Task: estimate the hybrid DFT (HSE06) result for an O vacancy adjacent to Si replacing Ge in tetragonal GeO₂ (charge +1, spin 1/2, about C2v symmetry, nucleus: O with 3 Ge at 1.87 to 1.93 Å, 1.87 Å from the atom with the most spin) (remark: this charge is never the stable one).
Answer: isotropic ¹⁷O hyperfine coupling a -163 MHz, axial ¹⁷O hyperfine coupling b (A∥ = a + 2b) -15.8 MHz, quadrupole coupling eQVzz/h of ¹⁷O 8.99 MHz, field-gradient asymmetry η 0.05, net spin on the atom (in its Voronoi cell) 0.106 electrons and net s spin on the atom (in its PAW sphere) 0.018 electrons

Q: What does r2SCAN+rVV10 on rev-vdW-DF2 geometries give for an ordered monolayer of the phosphonic acid C12H27O3P (R-PO(OH)2 → RPO3* + H2, R = dodecyl) on clean Ni(111) (3.21 molecules per nm², 1 per cell) (remark: not checked against measurements)?
A: The reaction energy per molecule (from the uncoated surface and the gas, negative if favourable) is -2.20 eV and the work function of the uncoated surface is 5.02 eV.

Task: estimate the LAK on r2SCAN geometries result for an O atom (neighbours Zn at 1.94 Å (which has 4 O), Zn at 1.97 Å (2 O), Ga at 1.97 Å (4 O), In at 2.15 Å (5 O); 3.28 Å from the defect) at an O vacancy holding one H (charge 0; as H on metal; the missing O was bonded to 1 In and 2 Zn; nearest metals Zn at 1.5 Å, Zn at 2.2 Å, In at 2.3 Å, Ga at 3.0 Å and Zn at 3.4 Å) in amorphous InGaZnO4 of low density (5.53 g/cm³) (remark: a learned potential made the glass; it may ionize in a larger cell; this form is never the stable one in HSE06).
Answer: net s spin on the atom (in its PAW sphere) 0.004 electrons and net p spin on the atom (in its PAW sphere) 0.037 electrons

Task: estimate the harmonic transition-state theory on optB88-vdW//rev-vdW-DF2 result for the reaction Ru(C6H6)(chd)* → Ru(chd)* + C6H6* on Ru(10-15) (chd: 1,3-cyclohexadiene) (remark: the same calculation in rev-vdW-DF2 missed its lab check on barriers; an adsorbate's ring lies on the surface, and has nearly left its metal; no saddle, as the path falls straight to the products).
Answer: log10 of the forward rate constant in s⁻¹ (200 °C) 13.0, log10 of the forward rate constant in s⁻¹ (300 °C) 13.1 and log10 of the forward rate constant in s⁻¹ (400 °C) 13.1

Q: What does hybrid DFT (HSE06) give for interstitial H (charge 0; as H on metal; nearest metals Zn at 1.7 Å, In at 2.5 Å, In at 2.7 Å, Zn at 2.9 Å and In at 3.1 Å) in In-Ga-Zn oxide (amorphous, 4:1:1 metal atomic ratio) (remark: not checked against measurements; a learned potential made the glass; the structure isn't a minimum in HSE06)?
A: The energy relative to the mean of the two neighbouring charge states (positive if this form is never stable, counting only the hydride at -1) is 2.28 eV.

Task: estimate the hybrid DFT (HSE06) result for Sc replacing Al adjacent to Ca replacing Al in 2H-AlN (charge +1, spin 1, about Cs symmetry, nucleus: Al with 4 N at 1.86 to 1.90 Å, 1.9 Å from the atom with the most spin, mean of 2 alike) (remark: the isotropic part lacks core polarization).
Answer: isotropic ²⁷Al hyperfine coupling a -12.6 MHz and axial ²⁷Al hyperfine coupling b (A∥ = a + 2b) 0.46 MHz

Task: estimate the hybrid DFT (HSE06) result for Sn replacing Hf adjacent to Sn replacing Hf in monoclinic HfO₂ [P2₁/c] (charge -1, spin 1/2, about C1 symmetry, nucleus: O with 3 Hf at 2.12 to 2.20 Å and 1 Sn at 2.36 Å, 2.36 Å from the atom with the most spin) (remark: this charge is never the stable one).
Answer: isotropic ¹⁷O hyperfine coupling a -57.0 MHz, axial ¹⁷O hyperfine coupling b (A∥ = a + 2b) -8.80 MHz, net spin on the atom (in its Voronoi cell) 0.070 electrons, net s spin on the atom (in its PAW sphere) 0.006 electrons and net p spin on the atom (in its PAW sphere) 0.042 electrons

Task: estimate the PBEsol on r2SCAN geometries result for Ta migration by the vacancy mechanism in PtAl2 [Fm-3m] (on Al's site, paired with a vacancy of Al) (remark: not checked against measurements; activation energies built on it missed their lab check).
Answer: migration barrier (in all three dimensions) 1.37 eV and top of the highest hop in which the guest moves (above the lowest guest-vacancy pair) 1.37 eV

Task: estimate the DFT (r2SCAN) result for an O atom (bonded to 2 Ga and 1 Zn; 3.54 Å from the defect) at interstitial H (charge +1; as a hydroxyl; nearest metals Ga at 2.5 Å, In at 2.6 Å, In at 2.8 Å, In at 2.8 Å and In at 3.1 Å) in amorphous In-Ga-Zn oxide (In:Ga:Zn = 2:3:1) (remark: such values missed their lab check; a learned potential made the glass).
Answer: quadrupole coupling C_Q of ¹⁷O -4.25 MHz and field-gradient asymmetry η 0.86

Task: estimate the optB86b-vdW result for a bilayer of HfSSe (Se-Hf-S from the bottom) on HfSSe (S-Hf-Se from the bottom) midway between AbC AbC and AbC BcA stacking (sites lettered from the bottom, anions in capitals) (remark: not checked against measurements; sensitive to the choice of valence shells).
Answer: energy relative to AbC AbC stacking 28.80 meV per unit cell and interlayer spacing between the facing atomic planes 3.212 Å

Task: estimate the r2SCAN+rVV10 on r2SCAN geometries result for a single Ni impurity in organosilicate low-k glass (SiCOH) with one methyl group for each three Si (Fermi level at mid-gap) (remark: not checked against measurements; the glass is a bond-switching model; a higher charge may be more stable).
Answer: most stable charge state 1 e

Q: What does ωB97M-V/SMD//B3LYP-D4 give for the oxidation of the Si–H bond in the silicon cluster model Si(SiH₃)₃–H by aqueous H₂O₂ (2 further explicit waters, etchant at 1 mol/L, multistep oxidation) (remark: this method missed its lab check)?
A: The Gibbs energy barrier at 25 °C (largest rise from the reactants or any minimum reached first) is 142.2 kJ/mol, the log10 of the Eyring rate per bond in s⁻¹ (25 °C, 1 mol/L of etchant) is -12.1 and the log10 of the second-order Eyring rate constant per bond in L mol⁻¹ s⁻¹ (25 °C, dilute limit) is -12.1.

Q: What does harmonic transition-state theory on optB88-vdW//rev-vdW-DF2 give for the reaction Mo((CH₃)₃CN)2(N(CH₃)₂)2* → Mo((CH₃)₃CN)2(N(CH₃)₂)* + N(CH₃)₂* on Mo(321) precovered with 7.8 O per nm² (1.67 nm² cell) (remark: the same calculation in rev-vdW-DF2 missed its lab check on clean surfaces' barriers; the layer rearranges into a higher form than its reference, and a lower one may exist; may be too fast, as any rise to the separated fragments isn't counted)?
A: The log10 of the reaction probability per collision from the gas (300 °C, if the layer doesn't block it) is 0.0.

Task: estimate the ωB97M-V/SMD//B3LYP-D4 result for the intermediate in the aqueous oxidation of the Si-H bond of SiH2(SiH3)-H (a cluster model of silicon) by H2O2 with NH3 (3 further explicit waters, etchant at 1 mol/L, its parts already together, multistep oxidation; at this point: adduct).
Answer: Si-H Wiberg bond order (bond to the leaving group) 0.90, intrinsic atomic orbital charge on the central Si 0.51 e, intrinsic atomic orbital charge on the leaving H -0.18 e and Si-O Wiberg bond order (new bond) 0.29

Q: What does ωB97X-D3(BJ) give for the gas-phase ligand exchange PtH(CH3)2Cp + AlH3 → PtH2(CH3)Cp + AlH2(CH3)?
A: The Pt-C distance (reacting bond in the first reactant) is 2.05 Å, the Pt-C Mayer bond order (reacting bond in the first reactant) is 0.91, the Hirshfeld charge on the Pt in the first reactant is 0.42 e, the Al-H distance (reacting bond in the second reactant) is 1.59 Å, the Al-H Mayer bond order (reacting bond in the second reactant) is 0.95 and the Hirshfeld charge on the Al in the second reactant is 0.49 e.

Task: estimate the ωB97X-D3(BJ) result for the transition state of the gas-phase abstraction Hf(N(CH3)2)4 + CH3 → Hf(CH3NCH2)(N(CH3)2)3 + CH4 (doublet path).
Answer: magnitude of the imaginary frequency 1462 cm-1, total Hirshfeld charge on the first reactant's atoms 0.05 e and net spin population on the first reactant's atoms 0.45